Computed values

derived from G₀W₀@HSE06 gives monoclinic potassium amide (space group P2<sub>1</sub>/m) (start: HSE06) a G0W0 correction to the HSE06 band gap of 1.87 eV.
derived from G₀W₀@HSE06 gives trigonal Cs<sub>5</sub>H<sub>23</sub> (space group P3) (start: HSE06) a G0W0 correction to the HSE06 band gap of 2.02 eV.
derived from G₀W₀@HSE06 predicts that rhombohedral Sr<sub>4</sub>N<sub>2</sub>IBr (space group R-3m) has a G0W0 correction to the HSE06 band gap of 0.54 eV.
derived from G₀W₀@HSE06 gives tetragonal CsHSe (space group P4/nmm) (start: HSE06) a G0W0 correction to the HSE06 band gap of 1.66 eV.
derived from G₀W₀@HSE06 predicts that BaPtF5 (space group P-1) has a G0W0 correction to the HSE06 band gap of 2.53 eV.
derived from G₀W₀@HSE06 predicts that orthorhombic Cs<sub>2</sub>H<sub>17</sub> (space group Pmm2) has a G0W0 correction to the HSE06 band gap of 2.28 eV.
derived from G₀W₀@HSE06 gives Rb2O2 (space group Immm) a G0W0 correction to the HSE06 band gap of 1.63 eV.